Simulation summary

| Formula | System | Theory | Remark | Result |
|---|---|---|---|---|
| loss of one F atom from adsorbed SiHF₃ to the Co/Si-terminated CoSi₂(110) surface, leaving SiHF₂* and F* | - | optB88-vdW//rev-vdW-DF2 | the same calculation in rev-vdW-DF2 missed its lab check; it probably has a faster way to split | energy barrier for the surface reaction from the adsorbed initial state 0.98 eV; ETS − E(gas-phase reactant) 0.69 eV |
| (110) surface of germanium with every outermost atom terminated by a single hydrogen atom | etch step (*Ge)GeF3 → *GeF + GeF2(g) (GeF2 leaving; once the site has reacted with 2 HF), A_cell = 1.36 nm² | r²SCAN+rVV10 | its k-points omit Γ, so the gap may be too wide; may include the relief of strain in an etched pit | E_HOMO of the reacted slab (E_vac = 0, any gas product removed) -5.08 eV; slab LUMO energy vs. vacuum after reaction, with any gas-phase product removed -2.94 eV |
| reaction Ni(tmeda)(C2H4)Cl* → Ni(tmeda)Cl* + C2H4* on Al-terminated Ni2Al3(10-11) | tmeda: tetramethylethylenediamine | harmonic transition-state theory on r²SCAN+rVV10//rev-vdW-DF2 | the same calculation in rev-vdW-DF2 missed its lab check on barriers; the saddle has no imaginary mode on a rigid slab | log10 of the rate constant of the forward reaction in s⁻¹ at 200 °C 12.2; log10 of the rate constant of the forward reaction in s⁻¹ at 300 °C 12.3; log10 of the rate constant of the forward reaction in s⁻¹ at 400 °C 12.3; log10 of the reverse rate constant in s⁻¹ at 300 °C, per site at unit coverages -5.5 |
| Si dangling bond back-bonded to three O atoms near the SiO₂/Si(110) interface | 4.3 Å into the amorphous SiO2 from interface 2, total charge 0, reaction: Si• + H2O → Si-OH + H | HISS | one path at one site in one model; an end point may not be fully relaxed; more than one step, with one saddle converged; r2SCAN's zero-point terms may not suit the hybrids; not checked against measurements | transition-state energy relative to the isolated neutral dangling bond and gas-phase H₂O 0.38 eV |